DFT results

Task: estimate the DFT-PBE result for GaIn₃N₂As₂ in #6.
Answer: mean nearest-neighbour (NN) separation for indium 2.225 angstrom and mean nearest-neighbour (NN) separation for gallium 2.008 angstrom

Task: estimate the DFT-PBE result for Ga₂In₃AlTe₄S₄ in #6.
Answer: mean nearest-neighbour (NN) separation for indium 2.787 angstrom and mean nearest-neighbour (NN) separation for aluminum 2.409 angstrom